tetragonal Na3PO4: calculated and measured properties

Formation energy
- experiment: -457 kcal/mol, or -2.48 eV/atom (formation enthalpy, 298 K)
- experiment: -1917 kJ/mol, or -2.484 eV/atom (formation enthalpy, tetragonal, 298 K)
- experiment: -1917.4 kJ/mol, or -2.4841 eV/atom (formation enthalpy, 298 K)
- calculated, r2SCAN: -2.371 eV/atom

Cohesive energy
- experiment: 3550.7 kJ/mol, or 4.6 eV per atom (enthalpy of atomisation at 298 K)
- calculated, r2SCAN: 4.62 eV/atom